DFT results

[HSE06 on r2SCAN geometries] melt-quenched amorphous InGaZnO4 (quench rate 270 K/ps), Ga atom (neighbours O at 1.86, 1.86, 1.88, 2.09 and 2.14 Å; nearest metal Ga at 3.22 Å; 6.81 Å from the defect) at an O vacancy holding one H (charge 0; as H on metal; the missing O was bonded to 1 In and 2 Ga; nearest metals Ga at 1.7 Å, Ga at 1.7 Å, Zn at 2.9 Å, In at 3.4 Å and Zn at 3.5 Å) (remark: not checked against measurements; a learned potential made the glass; this method's Ga and In couplings were 30 to 70% too small in two measured radicals; the isotropic part lacks core polarization; this form is never the stable one in HSE06): isotropic ⁶⁹Ga hyperfine coupling = 48.6 MHz, principal ⁶⁹Ga hyperfine value (smallest in size) = 46.5 MHz, principal ⁶⁹Ga hyperfine value (middle in size) = 46.6 MHz, principal ⁶⁹Ga hyperfine value (largest in size) = 52.6 MHz